{"compound": "the gas-phase reaction CH3CH2OH + cyclo[OSiH2OSiH2] → CH3CH2OSiH2OSiH2OH", "system": "second reactant: a molecular model of a siloxane ring of two Si; surface modeled: silica", "method": "transition-state theory with Eckart tunneling on ωB97M-V//ωB97X-D3(BJ)", "remark": "not checked against measurements", "log10 of the per-collision reaction probability at 100 °C in the high-pressure limit": -8.4, "log10 of the per-collision reaction probability at 200 °C in the high-pressure limit": -7.8, "log10 of the per-collision reaction probability at 300 °C in the high-pressure limit": -7.3, "log10 of the per-collision reaction probability at 400 °C in the high-pressure limit": -7.0}
{"compound": "gaseous GeH3(OH)⁺", "system": "doublet, cation of: hydroxygermane", "method": "ωB97X-D3(BJ)", "zero point energy (ZPE) [eV]": 0.932, "lowest vibrational frequency in the harmonic approximation [cm-1]": 309, "highest harmonic frequency [cm-1]": 3689}
{"compound": "short-circuited Pt(111)/wurtzite Al0.67Sc0.33N(0001)/Pt(111) capacitor", "system": "8 cation planes thick, ordered alloy with zigzag chains of the rarer cation, fcc Pt strained to fit the film, abrupt single-domain model, with Si in place of all the outermost cations at its top interface, polarized away from the top interface", "method": "LDA on r2SCAN+rVV10 geometries", "remark": "not checked against measurements", "change in conduction band offset at the top electrode relative to the stoichiometric interface [eV]": -0.13}
{"compound": "clean Si-Co-Si trilayer-terminated CoSi2(111)", "system": "N atom (in C2CoNO3; bonded to O and Co) of reacted Co(CO)3(NO) (split into C2CoNO3 (on Co and Si) and CO (on Co)), surface concentration Γ = 0.91 nm⁻²", "method": "PBEsol ΔSCF on r2SCAN+rVV10 geometries", "remark": "its lab check passed, but had no case like this; other products may be lower", "N 1s core-level binding energy relative to E_F (calibrated against one experimental peak) [eV]": 400.54}